| compound | case | theory | remark | result |
|---|---|---|---|---|
| bare (10-10) face of GaN | Cl atom (bonded to 2 Ga of the surface) of reacted Si2Cl6 (split into Cl4Si2 (on Ga and N) and 2 × Cl (on Ga)), areal coverage of 1.01 per square nanometer | HSE06 ΔSCF on r²SCAN+rVV10 geometries | not checked against measurements; other products may be lower | core-level Cl 2p3/2 binding-energy shift (relative to Cl bonded to Si in gaseous Si2Cl6) -2.53 eV |
| (-111) face of monoclinic-phase HfO2 hydroxylated to 2.3 terminal and 2.3 bridging OH nm⁻² with 2.3 coadsorbed H2O nm⁻² | Cl atom (bonded to Mo) of intact adsorbed MoO2Cl2, areal coverage of 0.76 per square nanometer | HSE06 ΔSCF on r²SCAN+rVV10 geometries | not checked against measurements; a bond of the surface opens | core-level Cl 2p3/2 binding-energy shift (relative to Cl bonded to Mo in gaseous MoO2Cl2) -2.73 eV |